Computed values

Co2Pb3 (space group P-3m1)
functional: DFT (PBEsol)
DOS near EF (about ±0.2 eV): 0.858 states/eV per atom
degree of spin polarisation around EF: 7.76 %
max. atomic spin moment ms: 0.159 μ_B

Ti3TaAl2C2 (space group P3m1), +0.75% biaxial strain in the (10-10) plane
functional: DFT (PBEsol)
DOS near EF (about ±0.2 eV): 0.369 states/eV per atom
E_strained − E_unstrained: 1.649 meV atom⁻¹
avg. in-plane stress (+ = tension): 2.634 GPa

TiTe3 (space group P21/m), -1.5% uniaxial strain along [100]
functional: rev-vdW-DF2
DOS near EF (about ±0.2 eV): 0.391 states/eV per atom
E_strained − E_unstrained: 2.426 meV atom⁻¹
σ (uniaxial, tension positive): -1.897 GPa

Ta4Mo (space group R-3m)
functional: DFT (LDA)
DOS near EF (about ±0.2 eV): 1.080 states/eV per atom

Zr2Ti4GeAs2 (space group Amm2), +1% biaxial strain in the (001) plane
functional: HLE17
DOS near EF (about ±0.2 eV): 0.546 states/eV per atom

Rh4InAl3 (space group P4/mmm), -3% biaxial strain in the (001) plane, other dimensions held
functional: DFT (LDA)
DOS near EF (about ±0.2 eV): 0.294 states/eV per atom

Cu7Cd (space group Fm-3m), at 20 GPa
functional: optB88-vdW
DOS near EF (about ±0.2 eV): 0.290 states/eV per atom

ZrTi5AlP2 (space group Amm2)
functional: r2SCAN+SOC
DOS near EF (about ±0.2 eV): 0.427 states/eV per atom

Zr2Nb2B3 (space group C2/m), on the lattice of Zr2Nb2C3
functional: r2SCAN+rVV10
DOS near EF (about ±0.2 eV): 0.493 states/eV per atom

NbW2Mo4 (space group C2/m), +0.8% uniaxial strain along [001]
functional: DFT (PBEsol)
DOS near EF (about ±0.2 eV): 0.493 states/eV per atom
σ (uniaxial, tension positive): 2.364 GPa

ZrTiVN3 (space group P3m1)
functional: DFT (PBEsol)
DOS near EF (about ±0.2 eV): 0.509 states/eV per atom

MgSnSTe (space group Amm2)
functional: rVV10+SOC
DOS near EF (about ±0.2 eV): 0.045 states/eV per atom

SrAg3Al2 (space group P6/mmm), uniaxial [0001] strain of +3%
functional: r2SCAN+rVV10
DOS near EF (about ±0.2 eV): 0.426 states/eV per atom
σ (uniaxial, tension positive): 3.023 GPa

W2MoCo3 (space group Pmm2), at 3 GPa
functional: r2SCAN+rVV10
DOS near EF (about ±0.2 eV): 1.058 states/eV per atom

MgZrCo2 (space group Fm-3m)
functional: optB88-vdW
DOS near EF (about ±0.2 eV): 0.432 states/eV per atom
average Fermi velocity: 3.421 10⁵ m/s

TaNi6Cd (space group P4/mmm), (001) in-plane biaxial strain of -1%
functional: BEEF-vdW
DOS near EF (about ±0.2 eV): 0.861 states/eV per atom
E_strained − E_unstrained: 1.924 meV atom⁻¹
avg. in-plane stress (+ = tension): -2.316 GPa

ScCrW4 (space group Cm), at 6 GPa
functional: mBEEF
DOS near EF (about ±0.2 eV): 0.660 states/eV per atom

ErTiSi (space group P4/nmm), (110)-plane biaxial strain: +2.4%, cell clamped out of plane
functional: DFT (PBEsol)
remark: doubtful: the cells may be in different spin or electronic states, so their differences needn't come from the stated change
DOS near EF (about ±0.2 eV): 2.632 states/eV per atom
degree of spin polarisation around EF: -65.08 %
E_strained − E_unstrained: -1.819 meV atom⁻¹

Hg2CuTi-type Mn2CoGe
functional: DFT (PBEsol)
remark: doubtful
DOS near EF (about ±0.2 eV): 0.831 states/eV per atom
average Fermi velocity: 1.241 10⁵ m/s
degree of spin polarisation around EF: 97.40 %
max. atomic spin moment ms: 2.640 μ_B

Nb6Mg3Ag (space group Amm2)
functional: r2SCAN-L
DOS near EF (about ±0.2 eV): 0.757 states/eV per atom

MgPtGa (space group P-6m2)
functional: WC
DOS near EF (about ±0.2 eV): 0.305 states/eV per atom
average Fermi velocity: 7.848 10⁵ m/s

ZrNiAuSi2 (space group I-4m2)
functional: DFT (PBEsol)
DOS near EF (about ±0.2 eV): 0.358 states/eV per atom
Voigt–Reuss–Hill shear modulus: 64.91 GPa
VRH Young's modulus: 172.9 GPa
elastic modulus C11: 229.1 GPa
elastic modulus C12: 123.6 GPa
elastic modulus C13: 143.6 GPa

Ta2NbRu3 (space group P4/mmm), at 20 GPa
functional: WC
DOS near EF (about ±0.2 eV): 0.757 states/eV per atom

Ni3Ag3Sn2 (space group P4mm), -3.6% biaxial strain in the (001) plane
functional: LAK
DOS near EF (about ±0.2 eV): 0.555 states/eV per atom

Cr2NbTe6 (space group P-31m)
functional: r2SCAN+rVV10
remark: not the ground state
DOS near EF (about ±0.2 eV): 0.302 states/eV per atom
degree of spin polarisation around EF: 44.73 %
max. atomic spin moment ms: 3.158 μ_B

WMoCo2 (space group P4/mmm)
functional: rMS-RPBEl
DOS near EF (about ±0.2 eV): 0.551 states/eV per atom
average Fermi velocity: 5.618 10⁵ m/s

TaCo (space group Cmcm)
functional: DFT (r2SCAN)
DOS near EF (about ±0.2 eV): 0.412 states/eV per atom
average Fermi velocity: 3.007 10⁵ m/s
Voigt–Reuss–Hill shear modulus: 99.83 GPa
VRH Young's modulus: 264.1 GPa
Hill-averaged Poisson ratio: 0.323
aggregate compressional wave velocity VP: 5.189 km s⁻¹

Mg3Au2Zn (space group Cmmm), uniaxial [010] strain of -2%
functional: DFT (PBEsol)
remark: doubtful: the k-mesh, or the interpolation on it, may be too coarse
DOS near EF (about ±0.2 eV): 0.260 states/eV per atom

Sc3Sn (space group Pm-3m)
functional: LDA (VWN)
DOS near EF (about ±0.2 eV): 2.030 states/eV per atom
average Fermi velocity: 1.892 10⁵ m/s

Cd3SbCl3 (space group Pm-3m)
functional: SCAN
DOS near EF (about ±0.2 eV): 0.077 states/eV per atom

BaSr2Hg4 (space group Immm), (001)-plane biaxial strain: -4.5%, cell clamped out of plane
functional: DFT (r2SCAN)
DOS near EF (about ±0.2 eV): 0.696 states/eV per atom
E_strained − E_unstrained: 30.25 meV atom⁻¹
avg. in-plane stress (+ = tension): -3.605 GPa

PtNi2Ge (space group I-4m2)
functional: DFT (r2SCAN)
DOS near EF (about ±0.2 eV): 0.685 states/eV per atom
average Fermi velocity: 3.791 10⁵ m/s